{"compound": "ZnNi3CaC", "space_group": "P6/mmm", "method": "r²SCAN", "remark": "+1.39 eV and +2.08 eV on other faces", "ΔE_C* (r2SCAN) [eV]": 1.85}
{"compound": "VRhMgO4", "space_group": "Imma", "method": "SCAN", "formation enthalpy [eV/atom]": -2.21}